| crystal | symmetry | system | measured | functional | result |
|---|---|---|---|---|---|
| Ag2As2Ba | I4/mmm, tetragonal | - | - | r2SCAN+rVV10 | mass per unit volume 7.23 g/cm3; E_compound − E_competing phases 15 meV per atom; cohesive energy of the solid 3.52 eV per atom; density of states at the Fermi level 0.33 per eV per atom |
| Ca8Mg7Ni2 | I4/mmm | - | - | DFT (r2SCAN) | mass per unit volume 2.06 g/cm3; E_compound − E_competing phases 94 meV per atom; cohesive energy of the solid 2.24 eV per atom; density of states at the Fermi level 0.89 per eV per atom |
| lithium thiogallate | Pmc21, orthorhombic | - | LiGaS2 (Pna21): density 2.94 g/cm³ (calculated X-ray density) | vdW-DF3-opt2 | mass per unit volume 2.94 g/cm3; E_compound − E_competing phases 10 meV per atom |
| Bi13Cl15O12 | P-1, triclinic | spin polarization neglected | - | r2SCAN+rVV10 | mass per unit volume 6.64 g/cm3; cohesive energy of the solid 3.62 eV per atom |
| TlFeSe2 | C2/m | - | - | DFT (r2SCAN) | mass per unit volume 6.38 g/cm3; cohesive energy of the solid 3.44 eV per atom |
| Ca2O8Zr3 | C2/m, monoclinic | - | - | DFT (r2SCAN) | mass per unit volume 4.30 g/cm3; E_compound − E_competing phases 59 meV per atom; cohesive energy of the solid 6.95 eV per atom |
| O6UZr2 | P42/nmc, tetragonal | - | - | DFT (r2SCAN) | mass per unit volume 8.06 g/cm3; E_compound − E_competing phases 84 meV per atom; cohesive energy of the solid 7.40 eV per atom; density of states at the Fermi level 0.14 per eV per atom |
| Ga5O6 | C2/m | - | - | DFT (r2SCAN) | mass per unit volume 5.71 g/cm3; cohesive energy of the solid 4.64 eV per atom |
| CrO6OsSr2 | I4/m, tetragonal | - | - | DFT (r2SCAN) | mass per unit volume 7.19 g/cm3; E_compound − E_competing phases -78 meV per atom; cohesive energy of the solid 5.65 eV per atom |
| C4Mo4Y | I4/m, tetragonal | spin polarization neglected | - | DFT (r2SCAN) | mass per unit volume 7.60 g/cm3; cohesive energy of the solid 6.61 eV per atom; density of states at the Fermi level 0.52 per eV per atom |
| Ta4VGeC4 | P3m1 | - | - | DFT (r2SCAN) | mass per unit volume 12.53 g/cm3; E_compound − E_competing phases 32 meV per atom; cohesive energy of the solid 7.69 eV per atom; density of states at the Fermi level 0.34 per eV per atom |
| Pt3Y5 | P63/mcm, hexagonal | - | - | DFT (r2SCAN) | mass per unit volume 8.94 g/cm3; E_compound − E_competing phases 39 meV per atom; cohesive energy of the solid 5.75 eV per atom; density of states at the Fermi level 0.90 per eV per atom |
| Cl6MoTl | R-3m, rhombohedral | - | - | r2SCAN+U+rVV10 | mass per unit volume 4.06 g/cm3; E_compound − E_competing phases 101 meV per atom |
| Co2CrO8V | Cm, monoclinic | - | - | r2SCAN+U | mass per unit volume 4.26 g/cm3; E_compound − E_competing phases 39 meV per atom |
| Mn4PtGa3 | P4/mmm | - | - | DFT (r2SCAN) | mass per unit volume 8.98 g/cm3; E_compound − E_competing phases -17 meV per atom; cohesive energy of the solid 3.79 eV per atom; density of states at the Fermi level 0.28 per eV per atom |
| ordered SrMg0.5Cd0.5 | Fm-3m, cubic | - | - | DFT (r2SCAN) | mass per unit volume 3.72 g/cm3; cohesive energy of the solid 1.77 eV per atom; density of states at the Fermi level 0.79 per eV per atom |
| InNaS2 | R-3m, rhombohedral | - | - | DFT (r2SCAN) | mass per unit volume 3.99 g/cm3; E_compound − E_competing phases -72 meV per atom; cohesive energy of the solid 3.45 eV per atom |
| chalcopyrite-type N2NaP | - | - | - | DFT (r2SCAN) | mass per unit volume 3.17 g/cm3; E_compound − E_competing phases -210 meV per atom; cohesive energy of the solid 4.31 eV per atom |
| MgRu4Sn3 | Im-3m, cubic | - | - | DFT (r2SCAN) | mass per unit volume 10.24 g/cm3; E_compound − E_competing phases -17 meV per atom; cohesive energy of the solid 4.75 eV per atom; density of states at the Fermi level 0.32 per eV per atom |
| Bi2F7Rb | C2/m, monoclinic | - | - | r2SCAN+rVV10 | mass per unit volume 6.33 g/cm3; E_compound − E_competing phases 50 meV per atom; cohesive energy of the solid 3.93 eV per atom |
| Br7GeOP | R3, rhombohedral | - | - | r2SCAN+D4 | mass per unit volume 3.29 g/cm3; E_compound − E_competing phases 25 meV per atom |
| NaAgSnSe2 | P-3m1 | - | - | HSEsol | mass per unit volume 5.31 g/cm3; E_compound − E_competing phases 146 meV per atom |
| BLiO6Si2 | P1, triclinic | - | - | DFT (r2SCAN) | mass per unit volume 2.67 g/cm3; E_compound − E_competing phases 30 meV per atom; cohesive energy of the solid 6.23 eV per atom |
| U2Co3Si | P63/mmc | - | - | DFT (r2SCAN) | mass per unit volume 13.39 g/cm3; E_compound − E_competing phases -60 meV per atom; cohesive energy of the solid 5.35 eV per atom; density of states at the Fermi level 0.83 per eV per atom |